DFT results

- barium platinum germanide BaPtGe3 (I4mm, no. 107), Bi-on-Ge substitution (Bi_Ge) (5-fold site), 1/15 substitution: mBEEF (remark: doubtful: it includes the strain energy of another functional's geometry) ΔE_sub 0.38 eV
- ZrTiIr2Co2Zn2 (P-4m2, no. 115), Ta-on-Ti substitution (Ta_Ti), 1/4 substitution: r2SCAN unit-cell parameter a 4.263 Å, c-axis length 6.168 Å, average distance from the impurity site to the 8 nearest atoms 2.596 Å, volumetric strain based on volume per atom 0.730 %
- Sr2Au3Zn4Al intermetallic (C222, no. 21), Hg-on-Au substitution (Hg_Au) (5-fold site), 1/9 substitution: optB88-vdW (remark: doubtful: it includes the strain energy of another functional's geometry) ΔE_sub 0.87 eV
- GeBiSbTe4 (P2, no. 3), neutral Bi-on-Te antisite (Bi_Te) (next to 1 Bi, 1 Ge and 2 Sb), 28-atom supercell, elemental reference states: PET-OMAD-S (machine-learned potential) energy of formation 0.45 eV
- UAu2Sn intermetallic (R-3m, no. 166), Ga-on-Sn substitution (Ga_Sn), 1/8 substitution: MACE-MPA-0 (machine-learned potential) ΔE_sub 0.07 eV
- LiCNS (Pnma), (010) surface, 7.3 Å film: HSE06 E_surf 0.04 J m⁻²
- TlSbTeO6 (P312, no. 149), neutral interstitial Tl (Tl_i), 27-atom supercell, elemental reference states: r2SCAN energy of formation 1.07 eV
- potassium scandium oxide KScO2 (P6_3/mmc, no. 194): MACE-MPA-0 (machine-learned potential) formation energy -2.89 eV per atom
- iron zirconium silicide Fe2Zr3Si4 (C2/m, no. 12), (010) surface, 5.8-Å-thick slab: HSE06 electron work function 4.28 eV
- CaCoC (P4/nmm): OFR2 density of states N(E) averaged over approximately E_F ± 0.4 eV 0.410 states/eV per atom
- calcium niobium bismuth oxide CaNbBi2O8 (Cmmm, no. 65), (010) surface, 7.1-Å-thick slab: HSE06 calculated bandgap 0.00 eV
- Cd3HgS2Se2 (R3m, no. 160): PET-MAD-S 1.6+D3(BJ) (machine-learned potential) isotropic shear modulus μ (Hill approximation) 13.17 GPa, VRH Young's modulus 36.56 GPa, second-order elastic constant C11 77.48 GPa, second-order elastic constant C12 45.11 GPa, second-order elastic constant C13 40.61 GPa, second-order elastic constant C33 80.69 GPa
- V4In2CN (10-10) (P-3m1, no. 164), 7.8-Å-thick slab: MACE-MPA-0 (machine-learned potential) E_surf 1.91 J m⁻²
- BaAsF (010) (C2/m, no. 12), 4.5-Å-thick slab: HSE06 (remark: doubtful) electron affinity χ 2.70 eV
- In3GaTeSe3 (Cm, no. 8), Br-on-Te substitution (Br_Te) (next to 3 In), 1/6 substitution: HSE06+D3(BJ) calculated widest DOS gap near the Fermi level E_F 0.783 eV, calculated energy of the lowest unoccupied state relative to the highest occupied state 0.000 eV
- TaRu2Fe intermetallic (Fm-3m, no. 225), (110) surface, 4.3-Å-thick slab: vdW-DF2 electron work function 4.83 eV
- Rb2NaCrF6 (Fm-3m), (110) surface, 5.9 Å film: HSE06 calculated bandgap 5.05 eV
- calcium palladium indium germanide Ca3PdIn3Ge2 (P-62m, no. 189): HSE06 (remark: doubtful: it includes the strain energy of another functional's geometry) formation energy -0.68 eV per atom
- TiPd2Zn3 intermetallic (P4mm, no. 99): PBEsol compression modulus 142 GPa
- Ba2La4Sb3O2 (I4/mmm, no. 139), neutral interstitial O (O_i), 33-atom supercell: PBEsol density of states N(E) averaged over approximately E_F ± 0.4 eV 0.359 states/eV per atom
- Fe16Co4Ni11Pt intermetallic (Fmmm, no. 69): r2SCAN+rVV10 density of states N(E) averaged over approximately E_F ± 0.4 eV 0.742 states/eV per atom, DOS spin polarization near E_F -63.47 %, maximum site-projected spin moment 3.042 μ_B
- TiW2Mn (F-43m), (110) surface, 4.3 Å film: BLYP density of states N(E) averaged over approximately E_F ± 0.2 eV 1.008 states/eV per atom
- dipotassium ditelluride (KTe) (P6_3/mmc, no. 194), (11-20) surface, 13.9-Å-thick slab: PBEsol ionisation energy 3.79 eV
- YIrPtSi2 (P4/nmm): PBEsol formation energy -1.16 eV per atom